DFT results

| Compound | System | Functional | Remark | CBM depth below vacuum [eV] |
|---|---|---|---|---|
| indium monotelluride | nanosheet, bilayer, parallel stacking, Te over In | PBE+D3 | - | 4.02 |
| WSSe | nanosheet, bilayer, one layer rotated by 180°, Se directly above W | HSE06@PBE | doubtful | 4.36 |
| TiSe2 | sheet, two layers, parallel, Se over Se | WC | - | 5.73 |
| tungsten disulfide | nanosheet, bilayer, parallel stacking, S over W | r2SCAN+rVV10 | doubtful | 3.98 |
| CdSc2Se4 | nanosheet, bilayer, one layer rotated by 180°, Se directly above Sc | HSE03 | doubtful | 3.88 |
| hafnium diselenide | nanosheet, bilayer, 0° twist, Se over deeper-lying Se | revTPSS | - | 5.10 |
| bismuth sulfide | nanosheet | SCAN | - | 5.28 |
| Bi2Te3 | sheet, two layers, turned 180°, Te over Te | LDA | - | 4.63 |
| MoSSe | nanosheet, bilayer, one layer rotated by 180°, Se directly above S | PBEsol | doubtful | 5.09 |
| NiClBr | sheet, two layers, turned 180°, Cl over Br | PBE+D3(BJ) | doubtful | 4.99 |
| InGaSSe | nanosheet, two stacked monolayers, same orientation, selenium over hollow sites | HSE06+D3(BJ) | doubtful | 4.51 |
| ordered InSe0.5S0.5 | nanosheet, bilayer, one layer rotated by 180°, Se directly above In | LDA | doubtful | 5.17 |
| BiSbTe3 | nanosheet | PBE+D3(BJ) | doubtful | 4.27 |
| SnSSe | sheet, two layers, turned 180°, S over S | optB86b-vdW | doubtful | 5.30 |
| gallium(II) sulfide | nanosheet, bilayer, one layer rotated by 180°, S directly above Ga | r2SCAN+D3(BJ) | - | 3.75 |
| BiSbSeTe2 | nanosheet, bilayer, one layer rotated by 180°, Te directly above Sb | HSE06 | doubtful | 4.24 |
| GeBiSbTe4 | nanosheet | HSE06 | doubtful | 4.81 |
| PbI2 | sheet, two layers, parallel, I over I | SCAN | - | 3.83 |
| MoSeTe | nanosheet, bilayer, parallel stacking, Te over Se | r2SCAN | doubtful | 4.89 |
| molybdenum ditelluride | nanosheet, parallel-stacked bilayer, Te on top of Te | LDA | - | 4.04 |
| ZrSeTe | sheet, two layers, turned 180°, Te over a hollow | LDA | doubtful | 5.48 |
| PtSe2 | sheet, two layers, parallel, Se over Pt | HSEsol | - | 4.52 |
| SnS2 | sheet, two layers, parallel, S over Sn | HSE06 | - | 5.15 |
| tin dioxide | nanosheet, parallel-stacked bilayer, O on top of O | HSEsol | - | 5.73 |
| BiSbSTe2 | nanosheet, bilayer, one layer rotated by 180°, Te directly above Sb | HSE06@PBE | doubtful | 4.16 |
| indium monoselenide | nanosheet | r2SCAN | - | 4.25 |
| magnesium iodide | nanosheet, bilayer, 0° twist, I over deeper-lying I | r2SCAN+D3(BJ) | - | 2.41 |
| Cd2PCl | nanosheet, 180°-twisted bilayer, Cd-on-Cd stacking | HSE06 | doubtful | 4.54 |
| BiSbSe2Te | nanosheet, bilayer, parallel stacking, Se over Te | PBE+D3(BJ) | - | 4.73 |
| PtO2 | sheet, two layers, turned 180°, O over O | PBE | - | 5.37 |
| ordered In0.5Ga0.5S | nanosheet, bilayer, parallel stacking, S over Ga | PBE+D3(BJ) | doubtful | 4.25 |
| Ga2TeSe | sheet, two layers, parallel, Te over a hollow | rev-vdW-DF2 | doubtful | 4.83 |